Simulation summary

Compound	Symmetry	Method	Volume [Å³/atom]
Pd3Si2	P-3m1, no. 164	MS-PBEl	14.9
SiGe3S4Se4	P1	PET-OMat-S (machine-learned potential)	27.3